Calculated properties

Mg₂CuAlTe₄ (I4̄2m) was studied in GGA-PBEsol, where its V/N equals 29.9 Å^3/atom.
Within MS0, Sn₃SiC (Ima2) (at 4 GPa) (remark: doubtful) is found to have a N(E) within ~0.2 eV of EF of 0.288 states/eV per atom.
TiW₃Co₈ (P3m1) was studied in GGA-PBEsol, where its formation enthalpy equals -0.11 eV/atom.
Within PBEsol+DMFT, PdGeF6 (R-3m) is found to have a largest local d moment surviving at long times in the paramagnet of 0.049 μ_B and a maximum equal-time d-shell moment of 1.026 μ_B.
Within GGA-PBEsol, MnCoNi₁₄ (Amm2) is found to have a net magnetization of 0.82 μ_B/atom.
Within GGA-PBEsol, Mo₄Cu₃O₁₂ (Im3̄) is found to have a V/N of 10.7 Å^3/atom.
Mg₂ZnAl (P6₃/mmc) was studied in r²SCAN, where its unit cell dimension a equals 4.451 Å, its c-axis length equals 8.813 Å, its volumetric mass density equals 3.097 g/cm³, its average nearest-neighbor distance ⟨dNN⟩ equals 2.746 Å and its shortest distance between zinc and a neighbouring atom equals 2.570 Å.
Within mBEEF, Co3Pt (I4/mmm) is found to have a net magnetization of 1.53 μ_B/atom.
AgPtCu₂ (P2/c) (+1% biaxial strain in the (001) plane) was studied in EAM (force field), where its V/N equals 13.9 Å^3/atom.
Ru5CoNi2 (I4/mmm) (at 16 GPa) was studied in r²SCAN, where its net magnetization equals 0.26 μ_B/atom.
Within PET-OMat-S (machine-learned potential), RhCu₂Al₃ (P3̄m1) is found to have an isotropic shear modulus μ (Hill approximation) of 52.42 GPa, a polycrystalline Young's modulus (Hill) of 139.9 GPa, an elastic constant C11 of 235.2 GPa, an elastic constant C12 of 110.0 GPa, an elastic constant C13 of 78.01 GPa and an elastic constant C33 of 266.2 GPa.
TiZnAl (P6₃/mmc) (-2% uniaxial strain along [1-100]) was studied in DFT-LDA, where its ΔE vs. the undeformed cell equals 4.288 meV/atom and its uniaxial stress (tension positive) equals -4.612 GPa.